Calculated properties

Calculations on the reaction Zn-O + H2O → Zn-OH + H-O of one molecule with one Zn-O bond in a-InGaZnO$_{4}$ (at one 1.97 Å bond picked for a low transition state, with the attacked Zn bonded to 4 O, and the leaving O to 2 Zn and 2 In at angles of 84°, 113° and 166° to the bond, with the molecule beside it, before it reacts) with r²SCAN+rVV10 (remark: a learned potential made the glass; other bonds change too) yield a partial charge of the attacked zinc from Bader analysis of 1.30 e, a Bader charge q(O) of the leaving atom of -1.28 e, a Bader charge of the oxygen from the molecule of -1.32 e and an atoms-in-molecules (AIM) net charge of the transferred hydrogen of 0.65 e.